Nb_Ru in a-Ru₃₇Ta₃₇N₂₆, averaged over sites / r²SCAN (remark: not checked against measurements; a learned potential made the glass; only 1 site gave a value; sites were chosen for an easy hop of the host's atom) / solute–vacancy binding energy for an adjacent Ru vacancy (positive = attraction) 0.00 eV
Pd_Ru in a-Ru₅₀Ti₅₀, averaged over sites / RPBE on r2SCAN geometries (remark: not checked against measurements; a learned potential made the glass; sites were chosen for an easy hop of the host's atom) / solute–vacancy binding energy for an adjacent Ru vacancy (positive = attraction) 0.06 eV / vacancy-mediated migration barrier into an adjacent Ru vacancy 0.40 eV
W on Ru's site in amorphous Ru50Ti50, mean over sites / r²SCAN (remark: not checked against measurements; a learned potential made the glass; sites were chosen for an easy hop of the host's atom) / solute–vacancy binding energy for an adjacent Ru vacancy (positive = attraction) -0.13 eV / vacancy-mediated migration barrier into an adjacent Ru vacancy 0.69 eV